First-principles data

When a hafnium adatom on nickel (111) is calculated with RPBE, the distance to the closest Ni atom at the transition state for the easiest surface hop is 2.30 Å, the saddle-point height over the outermost atom of the clean surface, lowest-energy hopping path is 1.79 Å, the atoms-in-molecules (AIM) charge at the saddle point of the minimum-barrier hop is 1.10 e and the unsigned Hirshfeld spin moment of the adatom in the transition state for the easiest hop is 0.20 Bohr magnetons.